When Li (phase not stated) is measured, the electron–phonon coupling constant is 0.45 (point-contact (transport-like) lambda, free-electron model, point-contact spectroscopy). Li [Fm-3m] was studied in DFT-PBEsol, where its electron-phonon coupling constant λ equals 0.381 and its electron MFP at room temperature equals 10.49 nm.